DFT results

When the initial uptake of MoCl5 with no inhibitor on bare Mo(110) versus bare amorphous HfO2 (precursor at 10 Pa) is calculated with transition-state theory on r²SCAN+rVV10 (no better than guessing on published processes) (remark: this method missed its lab check on sticking probabilities; first steps on ideal surfaces, not a film's selectivity; one patch of a glass that a learned potential made; this approach missed its lab check on selectivity; uptake on Mo(110) may be too high; uptake on bare HfO2 may be too high), the log10 of the uptake rate on Mo(110) over that on bare HfO2 (250 °C) is 0.0, the log10 of the uptake rate on Mo(110) over that on bare HfO2 (400 °C) is 0.0 and the log10 of the uptake rate on Mo(110) over that on bare HfO2 (550 °C) is 0.0.